Simulation summary

formula & space group & system & functional & result & experiment \\
\hline
Sc2Zr8O19 & P-4m2 & - & r²SCAN & formation energy -3.69 eV/atom & - \\
CsYI$_4$(22$\bar{1}$) surface & C2/c & - & r2SCAN+rVV10 & surface energy 0.17 J/m2 & - \\
BiInO3 & Pna21 & (110) surface & r²SCAN & ionization potential 5.65 eV & - \\
chalcopyrite ZnSiP2 & I-42d & - & the study of doping limits (r2SCAN, against HSE06's band edges) & n-type doping limit below the conduction-band bottom -0.05 eV; p-type doping limit above the valence-band top -0.06 eV; lower doping limit -0.06 eV & - \\
Rb$_2$PtAs$_2$ & Cmcm & - & HSE06 with spin-orbit coupling & excess of the least direct gap over the band gap by HSE06 with spin-orbit coupling 0.02 eV; narrowing of HSE06's band gap by spin-orbit coupling 0.03 eV & - \\
alpha-lead orthovanadate & C2 & - & r²SCAN & formation energy -2.08 eV/atom & Pb3V2O8 (P21/c): formation enthalpy = -2374 kJ/mol (298 K) \\
Cu6SnWS8 & P-4m2 & - & r²SCAN & bulk modulus 82 GPa & - \\
ordered AlSb$_{0.5}$As$_{0.5}$ & I$\bar{4}$2d & - & HSE06 with spin-orbit coupling where it matters, at 300 K & density-of-states mass of the holes in HSE06 0.53 mₑ & - \\
pentacopper silicide (Cu$_5$Si) & P$\bar{6}$2m & (10$\bar{1}$0) surface & r2SCAN+rVV10 & work function 4.76 eV & - \\
BaLaGaO$_4$ & P2$_1$2$_1$2$_1$ & - & HSE & magnetic moment 0.00 μB/atom & - \\
Pr7Ni8AlBi8 intermetallic & F-43m, no. 216 & - & r²SCAN & density 9.13 g/cm³; energy above competing phases 162 meV/atom; states at Fermi level 0.07 per eV per atom & - \\
LiY$_5$Mo$_2$O$_{12}$ & Cm & - & r2SCAN+U & shear modulus 70 GPa; Young's modulus 184 GPa & - \\